Simulation summary

DFT (LDA) gives In2BAlSb4 (Pm) a lowest optical phonon frequency at Γ (imaginary shown as negative) of 22.05 cm⁻¹.
DFT (LDA) gives Ga2PbBr6 (R3) a lowest optical phonon frequency at Γ (imaginary shown as negative) of 32.01 cm⁻¹.